Calculated properties

crystal, symmetry, system, experimental value, functional, result
Eu2H3Cl, P-3m1, "I substituting for Cl, 1 in 4", -, HSE06, calculated largest energy gap near the Fermi level 1.496 eV; calculated ε(lowest unoccupied) − ε(highest occupied) 1.496 eV; net magnetic moment of the simulation cell (spin only) 56 μB; maximum spin magnetic moment on a single atom 6.826 μB
TeO2, P212121, -, TeO2 (amorphous): optical gap = 3.37 eV, HSE06, calculated largest energy gap near the Fermi level 4.252 eV; calculated ε(lowest unoccupied) − ε(highest occupied) 4.252 eV